{"formula": "Li6CoF8", "sg": "Fm-3m", "xc": "r²SCAN+U", "maximum local magnetic moment [μB]": 2.60, "magnetisation μ_0M [T]": 0.00, "min(E_non-FM) − E_FM [meV per magnetic atom]": -0.7}
{"formula": "Cs2TiNiH6", "sg": "P4/mmm", "xc": "r²SCAN+rVV10", "remark": "the magnetic order is undecided", "maximum local magnetic moment [μB]": 0.55, "magnetisation μ_0M [T]": 0.10, "magnitude of the spin polarisation of the Fermi-level density of states [%]": 16, "min(E_non-FM) − E_FM [meV per magnetic atom]": 0.0}
{"formula": "VW2B4", "sg": "Immm", "xc": "r2SCAN", "maximum local magnetic moment [μB]": 0.45, "magnetisation μ_0M [T]": 0.00, "magnitude of the spin polarisation of the Fermi-level density of states [%]": 0.0, "min(E_non-FM) − E_FM [meV per magnetic atom]": -9}
{"formula": "L10 MnIr", "sg": "P4/mmm", "xc": "r2SCAN", "maximum local magnetic moment [μB]": 3.42, "magnetisation μ_0M [T]": 0.00, "magnitude of the spin polarisation of the Fermi-level density of states [%]": 0.0, "min(E_non-FM) − E_FM [meV per magnetic atom]": -184}
{"formula": "WMnB2", "sg": "Amm2", "xc": "r2SCAN", "maximum local magnetic moment [μB]": 2.60, "magnetisation μ_0M [T]": 0.00, "magnitude of the spin polarisation of the Fermi-level density of states [%]": 0.0, "min(E_non-FM) − E_FM [meV per magnetic atom]": -53}
{"formula": "Cu2GaCrO4", "sg": "P-3m1", "xc": "r²SCAN+rVV10", "maximum local magnetic moment [μB]": 2.40, "magnetisation μ_0M [T]": 0.00, "min(E_non-FM) − E_FM [meV per magnetic atom]": -21}
{"formula": "Ca2Y3Ge3", "sg": "P63/mcm", "xc": "r2SCAN", "maximum local magnetic moment [μB]": 0.08, "magnetisation μ_0M [T]": 0.05, "magnitude of the spin polarisation of the Fermi-level density of states [%]": 38}
{"formula": "TbCrSe3", "sg": "Pnma", "xc": "r2SCAN", "remark": "4f moments left out; the magnetic order is undecided", "maximum local magnetic moment [μB]": 2.89, "magnetisation μ_0M [T]": 0.00, "min(E_non-FM) − E_FM [meV per magnetic atom]": -1}